With rev-vdW-DF2, we obtain for solid W2Br8S2 (molecular crystal, space group P21/c, 2 formula units per primitive cell) (remark: the crystal's vibrations may need more k-points) a frequency of the lowest optical mode at the Γ point of 25 cm⁻¹.
Calculations on NbOCl$_3$ (solid) (chain structure, space group P-421m, 4 formula units per primitive cell) with rev-vdW-DF2 (remark: the crystal's vibrations may need more k-points) yield a frequency of the lowest optical mode at the Γ point of 23 cm⁻¹.